Computed values

Task: estimate the hybrid DFT (HSE06) result for xenotime-type lutetium arsenate.
Answer: computed band gap 6.03 eV

Q: What does r²SCAN+rVV10 give for Rb₃CuSnO₅ (P2₁/m)?
A: The computed band gap is 0.85 eV.